[transition-state theory on rev-vdW-DF2//r2SCAN+rVV10 (no better than guessing on published processes)] clean Ru(0001) versus OH/NH-terminated β-Si3N4(0001) (6.0 and 6.0 nm⁻², respectively), initial uptake of tricarbonyl(trimethylenemethane)ruthenium after the inhibitor 3-hexyne (100 Pa; a layer with a one-molecule gap in each cell wherever it stays), precursor partial pressure 10 Pa (remark: this method missed its lab check on sticking probabilities; first steps on ideal surfaces, not a film's selectivity; the limits are for a further step that takes 1 s or no time; the slab has a lower form; this approach missed its lab check on selectivity; uptake on Ru(0001) is rough; uptake on hydroxylated Si3N4 may be too low): lower limit of log10 of the uptake rate on Ru(0001) over that on hydroxylated Si3N4 (250 °C) = -0.7, lower limit of log10 of the uptake rate on Ru(0001) over that on hydroxylated Si3N4 (350 °C) = -0.7, upper limit of log10 of the uptake rate on Ru(0001) over that on hydroxylated Si3N4 (250 °C) = 1.8, upper limit of log10 of the uptake rate on Ru(0001) over that on hydroxylated Si3N4 (350 °C) = 2.4